Simulation summary

crystal & symmetry & case & functional & remark & ΔE$_{sub}$ [eV] \\
\hline
Au$_{2}$Nb & P6/mmm & Sb at the Au position (SbAu), 1 of 18 replaced & HSE06 & doubtful & 1.43 \\